DFT results

Compound & System & Method & Shortest bond from adsorbate Al to surface Ni [Å] & Shortest bond from adsorbate Al to surface Al [Å] & Shortest bond from adsorbate Cl to surface Ni [Å] & Longest Al-Cl bond length within the adsorbate [Å] \\
\hline
AlCl3 adsorbate on the NiAl(110) slab with mixed Al–Ni termination and a pre-existing adlayer of 3.2 CH2CHCH2 units per nm² & in-plane cell area 0.94 nm² & rev-vdW-DF2 & 2.38 & 3.10 & 2.56 & 2.26 \\